monoclinic Nb₃WSi₂ in C2 by DFT-LDA -> density of states within about 0.4 eV of the Fermi energy 0.733 states/eV per atom
tetragonal TiB (titanium monoboride) in P4/mmm by DFT (PBEsol) -> density of states within about 0.4 eV of the Fermi energy 0.568 states/eV per atom